DFT results

* yttrium cobalt zirconium oxide Y17CoZr6O36 (P1): HSE06 calculated band-gap energy 1.33 eV